Simulation summary

Within CHGNet 0.3.0+D3(BJ) (machine-learned potential), monoclinic indium tantalate (-1% biaxial strain parallel to (010)) is found to have an energy relative to the unstrained cell of 1.601 meV/atom and a mean in-plane stress, positive in tension of -2.215 GPa.

rock-salt yttrium nitride in Fm-3m (+1.12% shear deformation between [001] and [110]) was studied in WC, where its energy relative to the unstrained cell equals 0.721 meV/atom and its shear stress equals 1.437 GPa.

Within LAK, rhombohedral Ga3Al2P4Sb in R3m is found to have a mean electron effective mass of 0.23 m_e.

Within SG4, rhombohedral BaLa2SnO6 in R-3 (remark: without LO-TO splitting) is found to have a highest zone-center phonon frequency of 588 cm-1.

monoclinic Mo3S4Se2 in Cm was studied in r²SCAN+D3(BJ), where its calculated smallest direct gap equals 1.332 eV.

Within r²SCAN+rVV10, rhombohedral C5N4 in R3c (+3% biaxial strain parallel to (11-20)) is found to have a volume of 14 Å³/atom.

Within RPA@r²SCAN, orthorhombic Ti3PtB4 in Pmmm is found to have a formation energy of -1.0 eV/atom.

trigonal BeZn2Se2Te in P3m1 was studied in PET-OMAD-S+D3(BJ) (machine-learned potential), where its volume equals 22 Å³/atom.

monoclinic LaNiAl in C2/m was studied in PBEsol, where its bulk modulus equals 73 GPa.

Within MACE-MPA-0 (machine-learned potential), In3B5N5P3 in P3m1 (remark: doubtful: it includes the strain energy of another functional's geometry) is found to have a formation energy of 0.3 eV/atom.

Within PET-MAD-S 1.6 (machine-learned potential), tetragonal Ba2IrRhNb2F2 in P-4m2 is found to have a formation energy of -1.4 eV/atom.

Within r2SCAN, Mn2Sn in P-62m (spins alternating (0001) planes) (remark: doubtful: it includes the strain energy of another functional's geometry) is found to have an energy relative to the ferromagnetic start of 37.81 meV per Mn atom.